Computed values

Crystal & Symmetry & System & Method & Band gap by G0W0 from HSE06 [eV] & Least direct gap within one spin by G0W0 from HSE06 [eV] & Splitting of the conduction edge between the spins by G0W0 from HSE06 [eV] & Splitting of the valence edge between the spins by G0W0 from HSE06 [eV] \\
\hline
AgNiF3 & R-3 & start: HSE06 & G0W0@HSE06 & 5.31 & 5.32 & 0.08 & 0.00 \\
O3-type sodium chromium disulfide & No. 166 & start: HSE06 & G0W0@HSE06 & 3.28 & 3.56 & 0.16 & 0.13 \\
Mn2GeRuO6 & R3 & start: HSE06 & G0W0@HSE06 & 1.48 & 1.48 & 2.34 & 0.99 \\
KMn2O(BO3) & No. 5 & start: HSE06 & G0W0@HSE06 & 4.71 & 4.83 & 0.00 & 0.00 \\
manganese(III) fluoride & No. 20 & start: HSE06 & G0W0@HSE06 & 3.95 & 4.09 & 2.42 & 2.96 \\